[r²SCAN] NiZn2Cu3Na3O6 (P31m): DOS spin polarization near EF = -40.53 %, highest spin magnetic moment among all atomic sites = 1.477 μ_B
[PBEsol] VTiMnO4 (Cm), -0.8% equibiaxial strain in (010): DOS spin polarization near EF = -59.65 %, highest spin magnetic moment among all atomic sites = 4.130 μ_B, energy relative to the unstrained structure = 1.485 meV/atom, average in-plane stress (tensile positive) = -2.551 GPa
[r²SCAN] Fe3Cr5Mn3Si5 (R3m), -1.5% equibiaxial strain in (0001) (remark: doubtful): DOS spin polarization near EF = -80.10 %, highest spin magnetic moment among all atomic sites = 3.143 μ_B, energy relative to the unstrained structure = -124.4 meV/atom, average in-plane stress (tensile positive) = -5.715 GPa
[PBEsol] PbCo2Mn (Fm-3m) (remark: doubtful): DOS spin polarization near EF = 47.83 %
[r²SCAN] Al4CoNi (P3m1): DOS spin polarization near EF = -15.85 %, highest spin magnetic moment among all atomic sites = 1.031 μ_B
[SCAN+rVV10] CoRu4V5 (P4/mmm): DOS spin polarization near EF = 65.99 %, highest spin magnetic moment among all atomic sites = 1.528 μ_B
[r²SCAN] InCu2Gd2 (P4/mbm) (remark: doubtful): DOS spin polarization near EF = 14.00 %
[r²SCAN] VMnCsF6 (P-31m): DOS spin polarization near EF = 100 %, highest spin magnetic moment among all atomic sites = 4.299 μ_B